Calculated properties

1. barium tetratitanate (BaTi4O9) (space group Pmmn), interstitial hydrogen atom (H_{i}): r²SCAN with HSE06 band edges unpaired electron number in the q = +1 state 0.00, unpaired electron number in the q = 0 state 1, unpaired electron number in the q = -1 state 0.00